Simulation summary

Formula	Case	Method	Remark	Result
restructured amorphous Si<sub>3</sub>N<sub>4</sub> surface bearing NH<sub>2</sub> and NH following uptake of 6.9 HCl per nm²	removal of one surface atom as SiCl4(g), 1.16 nm² surface cell	RPBE//r2SCAN+rVV10	not checked against measurements; a rebuilt layer, which a real surface needn't reach; an upper bound; one patch of a glass that a learned potential made	lowest-energy removal cost among the sites examined, any ligands taken off the surface 2.08 eV
additional Mo atom dissolved in a-SiC:H (42% H)	charge state +2, averaged over the lowest-energy site in each cell	r2SCAN	the glass is a bond-switching model	spin moment of the whole cell (N↑ − N↓) 0.7 μB
neutral Sc atom interacting with a neutral In atom in vacuum	spin treatment: unrestricted, state: lowest found	scalar-relativistic r2SCAN	-	expectation value of the total spin-squared operator S² at r = 0.7 Å 6.01; expectation value of the total spin-squared operator S² at r = 0.8 Å 6.02; expectation value of the total spin-squared operator S² at r = 0.9 Å 6.02; expectation value of the total spin-squared operator S² at r = 1 Å 6.02; expectation value of the total spin-squared operator S² at r = 1.1 Å 6.02; expectation value of the total spin-squared operator S² at r = 1.2 Å 6.02
free-standing (111) slab of polar orthorhombic (Pca21) HfO<sub>2</sub> with 5 cation layers	polar axis along c, 1 HF adsorbed on each surface per 45 Å² cell	one-shot HSE06 on r2SCAN+rVV10 orbitals and geometries	not checked against measurements; includes the effect of the field from its faces' net charge	surface excess energy per unit area relative to the parent crystal and gaseous HF at 0 K, averaged over both sides 0.630 J/m^2; excess energy over the bulk monoclinic (P21/c) polymorph and free HF molecules at 0 K 248.5 meV per cation; ΔE<sub>ads</sub> per HF vs. the bare slab (exothermic if negative) -2.037 eV